| Formula | Symmetry | System | Theory | Remark | Electron affinity [eV] | measured |
|---|---|---|---|---|---|---|
| baddeleyite-type TaNO (001) | - | 7.7 Å thick | PBE0@PBE | - | 4.09 | - |
| NaGeNO (100) | Pca2_1 | 11.2 Å thick | PBEsol | - | 3.26 | - |
| Sr2MgH6 | - | (10-10) surface slab, ~9 Å thick, indexed on the ordered crystal's axes, outermost H replaced by I | PBE | - | 3.07 | - |
| Ge2SiH | - | two-dimensional crystal | r2SCAN | - | 3.50 | - |
| ordered Si0.5Ge0.5 (11-20) | P-3m1 | H-terminated 11.9 Å slab | LDA | - | 3.77 | - |
| CaMg2Sb2 (0001) | P-3m1 | 7.5 Å thick | PBEsol | - | 2.59 | - |
| ordered PbS0.5Se0.5 (110) | P4mm | 18.4 Å thick | LDA | - | 3.76 | - |
| stannic sulfide (110) | Pa-3 | 4.5 Å thick | PBE | - | 4.40 | SnS2 (P-3m1): electron affinity 4.16 eV (single crystal, 300 K, slight surface contamination, possible band bending, XPS and IPES) |
| GaAlS3 | Cc | (010) surface, 12.8 Å film | r2SCAN+rVV10 | - | 4.17 | - |
| 2H-tungsten(IV) telluride | - | two-dimensional crystal, 2L | r2SCAN+rVV10 | - | 3.73 | - |
| ordered Sb2S0.5SeTe1.5 | - | neutral Se vacancy (3-fold site) in a sheet, periodic cell with 20 atoms | SCAN | doubtful | 4.14 | - |
| boron nitride | Fmm2 | two-dimensional crystal, 5L | rev-vdW-DF2 | - | 2.26 | BN (cubic, F-43m): electron affinity -0.3 eV |
| ordered ZnS0.5Te0.5 (11-20) | P3m1 | 6.1 Å thick | PBE | - | 3.42 | - |
| ordered HgSe0.5Te0.5 (11-20) | R3m | 6.7 Å thick | PBEsol | - | 4.38 | - |
| SnBiSbTe4 | R3m | two-dimensional crystal, 2L | r2SCAN | doubtful | 4.34 | - |
| ordered Si1.5Ge0.5C (100) | C2 | 10.2 Å thick | LDA | - | 4.84 | - |
| ordered Sr0.5Ca0.5Te (110) | P4/mmm | 12.9 Å thick | LDA | - | 3.07 | - |
| ordered GaSe0.5S0.5 | P3m1 | two-dimensional crystal, 2L | HSE06@PBE | doubtful | 3.94 | - |
| B3 aluminium antimonide (110) | - | 15.2 Å thick | PBEsol | - | 4.39 | electron affinity 3.65 eV (single crystal, (110) face, photoelectric threshold minus gap) |
| InS | P63/mmc | sheet, 1 layer | PBE+D3 | - | 4.70 | - |
| ordered Sn0.25Si0.25Ge0.5 (11-20) | R3m | H-terminated 4.2 Å slab | LDA | - | 3.07 | - |
| zirconium oxide (010) | Pca2_1 | 15.3 Å thick | PBE | - | 3.70 | ZrO2 (phase not stated): electron affinity 2.4 eV |
| Li2AgAlN2 (100) | Pmn2_1 | 9.7 Å thick | LDA | doubtful: the cells may differ in a second way, such as a distortion that only some of them made, so their differences needn't come from the stated change | 2.01 | - |
| CdBeSeTe (11-20) | P3m1 | 12.5 Å thick | PBE+D3(BJ) | - | 3.78 | - |